First-principles data

Within HSE06, orthorhombic LiCN [Pnma] (+3.6% shear strain between [001] and [010]) is found to have a m_e* of 1.33 m_e.
Within PBEsol, trigonal La₂Y₃LuO₉ [P3m1] is found to have a m_e* of 1.02 m_e.
MgCdZn2O4 [R3m] (+3% biaxial strain in the (11-20) plane) was studied in SCAN, where its m_e* equals 0.19 m_e.
monoclinic C₅FeO₅ [C2/c] (+1% biaxial strain in the (001) plane) was studied in r²SCAN+D3(BJ), where its m_e* equals 3.86 m_e.